crystal  symmetry  system  functional  remark  result
LuCN  C2/m  -  MACE-MPA-0 (machine-learned potential)  doubtful: it relaxed to a cell whose proportions differ from the given one's by over 8%  E$_f$ -0.68 eV per atom
tetragonal RuHfSn$_2$O$_6$  P4/mmm  16 GPa  GGA-PBEsol  -  net magnetic moment μ 0.08 μB per atom
tetragonal Sn$_2$YCsO$_6$  I-42m  -  GGA-PBE  -  E$_f$ -1.73 eV per atom
Li2Ca4ZnCd  R-3m  -3% biaxial strain in the (0001) plane  PET-MAD-S 1.6 (machine-learned potential)  -  strain-induced change in total energy 9.573 meV/atom; mean in-plane stress σ$_∥$ (positive = tensile) -1.922 GPa
trigonal AlGaNAs  P3m1  uniaxially strained by +1.5% along [0001], zero transverse strain  GGA-PBE  -  near-Fermi-level density of states (DOS, window half-width ≈ 0.2 eV) 0.111 states/eV per atom; strain-induced change in total energy 2.230 meV/atom; longitudinal stress in uniaxial tension (+) or compression (−) 2.828 GPa
Y2AlN3  P-3m1  at 3 GPa  SevenNet-l3i5 (machine-learned potential)  -  average volume per atom 12.5 Å³/atom
tetragonal PtLa$_2$O$_4$  I4/mmm  lattice parameters set to La$_2$CuO$_4$ values  GGA-PBEsol  -  calculated bandgap 0.00 eV
rhombohedral BiSbSe$_3$  R3m  8 GPa  r²SCAN  -  cell length a 3.959 angstrom; c 26.36 angstrom; calculated density 7.905 g/cc; mean nearest-neighbor separation 2.795 angstrom